crystal; case; method; remark; result
amorphous HfO2 with 6.7 OH per nm², then modified (added HF: 0.8 per nm²); recoil ejection of F from the surface, kick along the outward normal to the F atom, which has 1 F-Hf bond to the surface and lies 0.48 Å below the highest atom, 1.19 nm² cell at 0 K, one trajectory after a recoil of 8.904 eV; r²SCAN molecular dynamics; "the fragment may still share charge with the slab where its flight was stopped; a learned potential made the glass"; "attractive force drawing F back to the surface after 5.79 fs 2.64 eV/Å; attractive force drawing F back to the surface after 12.06 fs 2.22 eV/Å; attractive force drawing F back to the surface after 17.75 fs 1.76 eV/Å; attractive force drawing F back to the surface after 25.09 fs 1.38 eV/Å; attractive force drawing F back to the surface after 33 fs 1.06 eV/Å; attractive force drawing F back to the surface after 39.98 fs 0.83 eV/Å"
reconstructed F-terminated amorphous Al2O3; recoil ejection of F from the surface, 9.44 eV F recoil perpendicular to and away from the surface, site 1.58 Å below the outermost atom, 2 F–Al surface bonds, cell area 1.11 nm², 0 K, one run; r²SCAN molecular dynamics; a learned potential made the glass; "attractive force drawing F back to the surface after 5.63 fs 3.68 eV/Å; attractive force drawing F back to the surface after 11.9 fs 3.73 eV/Å; attractive force drawing F back to the surface after 17.93 fs 3.09 eV/Å; attractive force drawing F back to the surface after 26.36 fs 2.20 eV/Å; attractive force drawing F back to the surface after 36.29 fs 1.36 eV/Å; attractive force drawing F back to the surface after 47.66 fs 0.82 eV/Å"